1. BaC₂ [R-3m, no. 166]: PBEsol calculated band gap 1.14 eV
2. Cr2AlB2 [Cmmm]: WC calculated band gap 0.00 eV
3. AsNbO4 [Pmn21], +1.2% uniaxial strain along [001]: PBE+D3(BJ) calculated band gap 2.64 eV
4. GeSi7 [P-43m], -2.4% biaxial strain in the (001) plane: GW (G0W0@PBE) calculated band gap 0.66 eV
5. HfTlAlBi2 [P-4m2], -2.4% biaxial strain in the (100) plane: PBEsol calculated band gap 0.00 eV
6. WMoS₃Te [P3m1, no. 156]: LDA calculated band gap 0.22 eV
7. Ca₂TiSnO₆ [P4mm, no. 99], on the lattice of Pb2TiSnO6: PBEsol+U calculated band gap 1.91 eV
8. CdHgSnS₄ [I-4, no. 82]: PBE0 calculated band gap 2.59 eV
9. SnSi₂O₆ [C2, no. 5]: PBE calculated band gap 3.24 eV
10. ZnO [F-43m, no. 216], +1.5% biaxial strain in the (111) plane: HSE06 calculated band gap 2.15 eV; vs lab value: unstrained ZnO (zinc blende, F-43m): band gap = 3.27 eV
11. TlCl [Cmcm, no. 63], -0.5% biaxial strain in the (100) plane: GLLB-SC calculated band gap 3.96 eV; vs lab value: unstrained TlCl (cubic, Pm-3m): band gap = 3.2 eV
12. In₂GaAlN₄ [Fmm2, no. 42]: r2SCAN calculated band gap 1.15 eV